{"formula": "AlInTe2", "sg": "I222", "xc": "GGA-PBEsol", "remark": "doubtful: the cell and its end members may not have kept one structure", "energy of mixing from InTe and AlTe in the I4/mcm structure [meV/atom]": 11.77}